Calculated properties

Q: What does HSE06 ΔSCF on r²SCAN+rVV10 geometries give for an N atom (bonded to H and 2 C, and to Hf of the surface; donating an H bond to O) of intact adsorbed HNEtMe on hydroxyl-covered monoclinic HfO2(-111) with OH densities of 2.3 nm⁻² (terminal) and 2.3 nm⁻² (bridging) (coverage = 0.76/nm2) (remark: its lab check passed, but had no case like this)?
A: The N 1s core ionization energy (relative to the vacuum level of the surface with no adsorbate, calibrated using one experimental peak) is 404.42 eV.